Q: What does optPBE-vdW give for a slab cut parallel to the (100) plane of Ag4Zn5 (slab thickness ca. 8 Å, Miller indices {110} in the underlying cubic lattice, Au substitution at the outermost Ag positions)?
A: The work function is 4.5 eV.

Q: What does MGGAC give for a (10-10)-oriented surface of Al4CaIr2Rh in R-3m, No. 166 (6.1-Å-thick slab)?
A: The work function is 3.1 eV.

Q: What does r2SCAN give for a (100)-oriented surface of Pd3Pt4Sb in I4/mmm, No. 139 (6.0-Å-thick slab)?
A: The work function is 5.1 eV.

Q: What does HSE06 give for a (100)-oriented surface of HfNb2Si2 in P4/mbm, No. 127 (6.8-Å-thick slab)?
A: The work function is 4.0 eV.

Q: What does optB88-vdW give for a (110)-oriented surface of Br6Cs2Tc in Fm-3m, No. 225 (14.8-Å-thick slab)?
A: The work function is 5.6 eV.

Q: What does HSE12s give for a (110)-oriented surface of CuNi4 in I4/m, No. 87 (7.8-Å-thick slab) (remark: doubtful)?
A: The work function is 4.0 eV.

Task: estimate the PBEsol result for a (001)-oriented surface of MgZn2 in C2/c, No. 15 (9.7-Å-thick slab).
Answer: work function 3.8 eV

Q: What does HSE06 give for a (110)-oriented surface of Co3Ni2Si5 in P4/mmm, No. 123 (7.9-Å-thick slab)?
A: The work function is 4.8 eV.

Q: What does r2SCAN give for a slab cut parallel to the (001) plane of Ga2Ti (thickness: approx. 12 Å)?
A: The work function is 4.1 eV.

Task: estimate the HISS result for a (10-10)-oriented surface of GaNiTa in P-62m, No. 189 (21.7-Å-thick slab).
Answer: work function 4.4 eV

Q: What does MS-PBEl give for the (100) surface of Hf2RuGe2 in P4/mbm (6.4 Å film)?
A: The work function is 4.1 eV.

Task: estimate the PBEsol result for a (001)-oriented surface of Ag2Al in C2/c, No. 15 (4.6-Å-thick slab) (remark: doubtful).
Answer: work function 4.6 eV

Q: What does LDA give for a (100)-oriented surface of SSbU in P4/nmm, No. 129 (4.0-Å-thick slab)?
A: The work function is 4.4 eV.

Q: What does r2SCAN give for a (10-10)-oriented surface of OZr3 in R-3c, No. 167 (6.5-Å-thick slab)?
A: The work function is 3.0 eV.

Q: What does r²SCAN+rVV10 give for the (11-20) surface of AuCrTe2 in R-3m (7.9 Å film)?
A: The work function is 5.2 eV.

Task: estimate the optB88-vdW result for the (100) surface of Ca2Pd3Sb2 in C2/m (9.9 Å film).
Answer: work function 3.5 eV

Q: What does r²SCAN+rVV10 give for a sheet of TiSbSe4 in C2/m (2 layers)?
A: The work function is 5.7 eV.

Task: estimate the PBEsol result for a (101)-oriented surface of AlHf5Pb2 in I4/mcm, No. 140 (7.4-Å-thick slab).
Answer: work function 3.8 eV

Q: What does HSE06 give for a (110)-oriented surface of FeNi4Pd in C2/m, No. 12 (12.8-Å-thick slab)?
A: The work function is 4.4 eV.

Q: What does HSE06 give for a slab cut parallel to the (100) plane of Fe7Ni3 (t_film ≈ 13 Å, surface ∥ parent {110}_cubic)?
A: The work function is 4.2 eV.

Task: estimate the HSE06 result for a (100)-oriented surface of Al2Fe3 in Fdd2, No. 43 (4.3-Å-thick slab) (remark: doubtful: the cell's symmetry or starting geometry may have kept it from a lower structure).
Answer: work function 4.4 eV

Q: What does HSE06 give for the (110) surface of Hf2Pt3Pd in P4mm (9.7 Å film)?
A: The work function is 4.3 eV.

Q: What does BEEF-vdW give for the (11-20) surface of Pd2Cu7 in P-31m (4.5 Å film)?
A: The work function is 4.9 eV.

Q: What does PBEsol give for a (110)-oriented surface of AuIn3Zr4 in P4/mmm, No. 123 (4.4-Å-thick slab)?
A: The work function is 4.0 eV.

When In (phase not stated) is measured, the work function is 4.12 eV (polycrystal or average over low-index faces).
Task: estimate the BLYP result for a (10-10)-oriented surface of In in P63/m, No. 176 (10.1-Å-thick slab).
Answer: work function 3.4 eV

Q: What does PBEsol give for a (100)-oriented surface of Ag2BaZn2 in I4/mmm, No. 139 (4.7-Å-thick slab)?
A: The work function is 3.3 eV.

Task: estimate the r²SCAN+SOC result for a (100)-oriented surface of AuGeLaZn2 in I4mm, No. 107 (4.2-Å-thick slab).
Answer: work function 4.0 eV

Task: estimate the r2SCAN result for a slab cut parallel to the (101) plane of AlY4Zn (thickness: approx. 10 Å).
Answer: work function 2.9 eV

Q: What does PBEsol give for a (010)-oriented surface of AuIn3Sr2 in Cm, No. 8 (4.9-Å-thick slab)?
A: The work function is 3.4 eV.

Q: What does HSE06 give for a (11-20)-oriented surface of Cr2NRh in R3m, No. 160 (4.0-Å-thick slab)?
A: The work function is 4.0 eV.

Q: What does r2SCAN give for a slab cut parallel to the (10-10) plane of Nb3Pt2Ti4 (thickness t ≈ 8 Å (ordered-cell indices), Ni substitution at the outermost Pt sites)?
A: The work function is 3.8 eV.

Task: estimate the vdW-DF3-opt2 result for a (001)-oriented surface of CSiV3 in Pnma, No. 62 (5.6-Å-thick slab).
Answer: work function 4.4 eV